First-principles data

PET-MAD-S 1.6+D3(BJ) (machine-learned potential) predicts that ordered CdSe₀.₅Te₀.₅ in No. 160 (+2% (0001) biaxial strain, out-of-plane dimension fixed) has a minimum optical phonon frequency ω_min at the Γ point (imaginary modes negative) of 27.85 cm-1. Tersoff (force field) predicts that wurtzite ZnO (uniaxial strain ε = -0.75% along [112̄0]) has a minimum optical phonon frequency ω_min at the Γ point (imaginary modes negative) of 104.0 cm-1. r2SCAN+D3(BJ) predicts that ordered W₀.₂₅Mo₀.₇₅Se₂ in No. 187 (+1.5% [0001]/[112̄0] shear strain) has a minimum optical phonon frequency ω_min at the Γ point (imaginary modes negative) of 15.67 cm-1, an average high-frequency dielectric constant of 12.70 and a direction-averaged n(0) of 3.563. SevenNet-l3i5 (machine-learned potential) predicts that Pt2Bi in P4/nmm (remark: doubtful: it relaxed to a cell whose proportions differ from the given one's by over 8%) has a minimum optical phonon frequency ω_min at the Γ point (imaginary modes negative) of 44.52 cm-1.